[r²SCAN+rVV10] W(110) (Pm-3n) deposited on cubic Sc2O3(110) (remark: this method failed a lab check: work of separation): work of separation (WoS) = 2.41 J m⁻²
[r²SCAN+rVV10] W(110) (Pm-3n) deposited on cubic SiGe(110) (remark: this method failed a lab check: work of separation): work of separation (WoS) = 4.20 J m⁻²
[r²SCAN+rVV10] hexagonal AuSn(10-11) deposited on cubic ZrN(100): work of separation (WoS) = 1.72 J m⁻², minimum interfacial distance = 2.27 Å, junction contact potential = 2.51 eV
[r²SCAN+rVV10] orthorhombic SrN6(011) deposited on tetragonal CuGaSe2(101), lattice match 2: work of separation (WoS) = 0.435 J m⁻², minimum interfacial distance = 2.05 Å, interface dipole = -0.996 eV